Simulation summary

[r2SCAN ΔSCF on r2SCAN+rVV10 geometries] amorphous Al2O3 surface at a coverage of 7.2 OH per nm², surface Al atom (bonded to 5 O, and to O of the adsorbate; 1.9 Å below the adsorbate-free surface's top heavy atom) beside intact adsorbed SiPh(OMe)3, θ = 0.45 nm⁻² (remark: its lab check passed, but had no case like this; one small patch, and a learned potential made the glass; the surface is metastable, as it has a lower form; its calibration, in a metal, may not carry over): Al 2p3/2 core ionization energy (relative to the vacuum level of the surface with no adsorbate, calibrated using one experimental peak) = 79.98 eV